According to r2SCAN+rVV10, the CaZrO₃ defect pyrochlore (stress-free, space group Fd-3m) (remark: not checked against measurements; the defect-pyrochlore cell is probably only metastable; the defect-pyrochlore cell's phonons weren't tested) has an average bond length d_av of Ca of 2.465 angstrom, an ECN of Ca of 6, an average bond length d_av of Zr of 2.095 angstrom and an ECN of Zr of 6.

According to transition-state theory on r2SCAN+rVV10, one NH3 molecule in fluorosilicate glass (SiOF) with 7 atomic percent fluorine (model composition Si₃₆F₈O₆₈) (at the bottleneck in one periodic cell, closest contact 1.89 Å between H of the gas and F of the glass, opening centred 2.37 Å from the nearest atom of the undisturbed structure) (remark: not checked against measurements; the glass is a bond-switching model; may hold only below about 10^5 Pa; uncertain by an order of magnitude or more; a real film may be far more permeable) has a cell-specific log10 permeability (mol/(m s Pa), dilute gas, T = 25 °C) of -15.8.

At the rev-vdW-DF2 level, Al(iPr-amd)(C2H5) adsorbed on Al-terminated θ-CuAl2(001) (iPr-amd: N,N'-diisopropylacetamidinate) shows a shortest Al-Al bond length at the adsorbate/surface interface of 2.57 angstrom, a shortest C–Al bond length between adsorbate and surface of 2.10 angstrom, a shortest N–Al bond length between adsorbate and surface of 2.01 angstrom, a longest aluminum-carbon bond length in the adsorbate of 2.52 angstrom, a r_max(C–C), adsorbate-internal bonds of 1.54 angstrom and a longest aluminum-nitrogen bond length in the adsorbate of 1.99 angstrom.

According to RPBE//rev-vdW-DF2, CH₃CH(CH₂)CH₃* on Al-terminated γ-TiAl(110) (cell cross-section 1.37 nm^2) (remark: not checked against measurements; the surface itself rearranges; at best metastable in rev-vdW-DF2; may be far too high, as forms that rebuild the surface were set aside) has an average formation energy per adsorbate at a coverage of 6.6 nm⁻², relative to gas-phase CH₄ and H₂ of 5.25 eV.